B3LYP-D4/C-PCM predicts that the first transition state in the aqueous cleavage of the Al-As bond of AlCl2(H2O)-AsH2 (a cluster model of AlAs) by H3PO4 (3 further explicit waters, etchant at 1 mol/L, a path on which the metal first binds the new group; at this point: H transfer) has an Al–As distance to the leaving group of 2.543 Å and a magnitude of the imaginary vibrational frequency of 983 cm-1.